Computed values

formula, space group, method, result
ThMnGe, P4/nmm, DFT (r2SCAN), atomic volume 21.6 Å^3/atom
HfFe₂Si₂, Pbcm, DFT (r2SCAN), highest magnetic moment on any atom 2.11 μ_B; μ_0M_s 0.00 T; spin polarization ratio at the Fermi energy (absolute value) 0.0 %; energy by which FM order is favored over the best competing order -57 meV per magnetic atom